Calculated properties

Compound & Functional & Remark & Result \\
\hline
Na$_{0.5}$K$_{0.5}$NbO$_{3}$–KTaO$_{3}$ heterointerface on KTaO$_{3}$(001) & a dielectric-dependent hybrid+SOC & - & VBO (Na0.5K0.5NbO3 − KTaO3) 0.236 eV; theoretical bandgap of Na0.5K0.5NbO3 2.963 eV; theoretical bandgap of KTaO$_{3}$ 3.775 eV \\
Na0.5Ag0.5TaO3/Ca0.5Pb0.5SnO3 on NdScO3(001) & a dielectric-dependent hybrid+SOC & - & VBO (Na$_{0.5}$Ag$_{0.5}$TaO$_{3}$ − Ca$_{0.5}$Pb$_{0.5}$SnO$_{3}$) -0.296 eV; theoretical bandgap of Na$_{0.5}$Ag$_{0.5}$TaO$_{3}$ 3.508 eV; theoretical bandgap of Ca$_{0.5}$Pb$_{0.5}$SnO$_{3}$ 3.332 eV \\
Ba$_{0.5}$Sr$_{0.5}$Hf$_{0.5}$Ti$_{0.5}$O$_{3}$–NaTaO$_{3}$ heterointerface on AgNbO$_{3}$(001) & a dielectric-dependent hybrid+SOC & - & VBO (Ba$_{0.5}$Sr$_{0.5}$Hf$_{0.5}$Ti$_{0.5}$O$_{3}$ − NaTaO$_{3}$) 0.152 eV; theoretical bandgap of Ba$_{0.5}$Sr$_{0.5}$Hf$_{0.5}$Ti$_{0.5}$O$_{3}$ 4.511 eV; theoretical bandgap of NaTaO$_{3}$ 4.345 eV \\
LaScO3–KNb0.25Ta0.75O3 heterointerface on KNb0.25Ta0.75O3(001) & a dielectric-dependent hybrid+SOC & - & VBO (LaScO3 − KNb0.25Ta0.75O3) 0.003 eV; theoretical bandgap of LaScO$_{3}$ 6.200 eV; theoretical bandgap of KNb0.25Ta0.75O3 3.450 eV \\
Hg$_{0.5}$Mg$_{0.5}$Se$_{0.125}$Te$_{0.875}$–In$_{0.75}$Al$_{0.25}$As$_{0.125}$Sb$_{0.875}$ heterointerface on InSb(110) & HSE06+SOC & - & VBO (Hg$_{0.5}$Mg$_{0.5}$Se$_{0.125}$Te$_{0.875}$ − In$_{0.75}$Al$_{0.25}$As$_{0.125}$Sb$_{0.875}$) -0.629 eV; theoretical bandgap of Hg$_{0.5}$Mg$_{0.5}$Se$_{0.125}$Te$_{0.875}$ 1.072 eV; theoretical bandgap of In$_{0.75}$Al$_{0.25}$As$_{0.125}$Sb$_{0.875}$ 0.105 eV \\
InP–MgSe heterointerface on MgSe(110) & HSE06+SOC & - & VBO (InP − MgSe) 1.447 eV; theoretical bandgap of InP 1.271 eV; theoretical bandgap of MgSe 3.523 eV \\
Cd$_{0.125}$Mg$_{0.875}$S$_{0.9375}$Se$_{0.0625}$–Al$_{0.1875}$Ga$_{0.8125}$As$_{0.75}$P$_{0.25}$ heterointerface on GaAs(110) & HSE06+SOC & - & VBO (Cd$_{0.125}$Mg$_{0.875}$S$_{0.9375}$Se$_{0.0625}$ − Al$_{0.1875}$Ga$_{0.8125}$As$_{0.75}$P$_{0.25}$) -2.140 eV; theoretical bandgap of Cd$_{0.125}$Mg$_{0.875}$S$_{0.9375}$Se$_{0.0625}$ 3.962 eV; theoretical bandgap of Al$_{0.1875}$Ga$_{0.8125}$As$_{0.75}$P$_{0.25}$ 1.692 eV \\
KTaO3/KTa0.25Sb0.75O3 on KTaO3(001) & a dielectric-dependent hybrid+SOC & - & VBO (KTaO$_{3}$ − KTa$_{0.25}$Sb$_{0.75}$O$_{3}$) 0.233 eV; theoretical bandgap of KTaO$_{3}$ 3.775 eV; theoretical bandgap of KTa$_{0.25}$Sb$_{0.75}$O$_{3}$ 2.982 eV \\
K0.5Ag0.5Nb0.75Sb0.25O3/KTa0.75Nb0.25O3 on KTaO3(001) & a dielectric-dependent hybrid+SOC & - & VBO (K$_{0.5}$Ag$_{0.5}$Nb$_{0.75}$Sb$_{0.25}$O$_{3}$ − KTa$_{0.75}$Nb$_{0.25}$O$_{3}$) 0.195 eV; theoretical bandgap of K$_{0.5}$Ag$_{0.5}$Nb$_{0.75}$Sb$_{0.25}$O$_{3}$ 2.959 eV; theoretical bandgap of KTa$_{0.75}$Nb$_{0.25}$O$_{3}$ 3.451 eV \\
YInO3/SrSn0.25Ti0.75O3 on PrScO3(001) & a dielectric-dependent hybrid+SOC & - & VBO (YInO$_{3}$ − SrSn$_{0.25}$Ti$_{0.75}$O$_{3}$) 0.086 eV; theoretical bandgap of YInO$_{3}$ 4.770 eV; theoretical bandgap of SrSn$_{0.25}$Ti$_{0.75}$O$_{3}$ 3.712 eV \\
Al0.5Ga0.5N/In0.1875Al0.75Ga0.0625N on GaN(0001) & HSE06+SOC & this method failed a lab check: barrier for holes & VBO (Al$_{0.5}$Ga$_{0.5}$N − In$_{0.1875}$Al$_{0.75}$Ga$_{0.0625}$N) 0.046 eV \\
Bi0.5La0.5AlO3–Y0.5La0.5AlO3 heterointerface on Y0.5La0.5AlO3(001) & a dielectric-dependent hybrid+SOC & - & VBO (Bi0.5La0.5AlO3 − Y0.5La0.5AlO3) 0.653 eV; theoretical bandgap of Bi0.5La0.5AlO3 3.582 eV; theoretical bandgap of Y0.5La0.5AlO3 6.691 eV \\
β-In$_{0.25}$Al$_{0.75}$GaO$_{3}$–β-Ga$_{2}$O$_{3}$ heterointerface on β-Ga$_{2}$O$_{3}$(001) & a dielectric-dependent hybrid+SOC & this method failed a lab check: barrier for holes & VBO (β-In0.25Al0.75GaO3 − β-Ga2O3) -0.013 eV \\
KTaO3–Pb0.5Ba0.5TiO3 heterointerface on Pb0.5Ba0.5TiO3(001) & a dielectric-dependent hybrid+SOC & - & VBO (KTaO3 − Pb0.5Ba0.5TiO3) -1.057 eV; theoretical bandgap of KTaO$_{3}$ 3.795 eV; theoretical bandgap of Pb0.5Ba0.5TiO3 2.553 eV \\
K0.5Na0.5SbO3/SrTiO3 on SrTiO3(001) & a dielectric-dependent hybrid+SOC & - & VBO (K$_{0.5}$Na$_{0.5}$SbO$_{3}$ − SrTiO$_{3}$) -0.970 eV; theoretical bandgap of K$_{0.5}$Na$_{0.5}$SbO$_{3}$ 2.540 eV; theoretical bandgap of SrTiO$_{3}$ 3.447 eV \\
β-Al$_{0.75}$In$_{0.5}$Ga$_{0.75}$O$_{3}$–β-Ga$_{1.75}$Al$_{0.25}$O$_{3}$ heterointerface on β-Ga$_{2}$O$_{3}$(001) & a dielectric-dependent hybrid+SOC & this method failed a lab check: barrier for holes & VBO (β-Al0.75In0.5Ga0.75O3 − β-Ga1.75Al0.25O3) 0.116 eV \\